First-principles data

compound, space group, theory, atomic volume [Å³/atom]
Ag1 Er1 Se3 Sr1, "Cmcm, orthorhombic", r2SCAN+rVV10, 24.9
SrLa2O4, Pnma, r²SCAN, 16.7